Calculated properties

Task: estimate the r2SCAN+rVV10 result for a C atom (in a molecule with no bond to the surface; bonded to 2 H, O and C; one of 3 alike) of intact adsorbed (3-aminopropyl)triethoxysilane on hydroxylated α-cristobalite SiO2(101) (single silanols, 4.9 OH/nm²) (coverage 0.61 per nm²).
Answer: C–H bond length 1.09 angstrom, C–O bond length 1.43 angstrom, C–C bond length 1.51 angstrom and height along the surface normal, measured from the adsorbate-free slab's topmost heavy atom 5.5 angstrom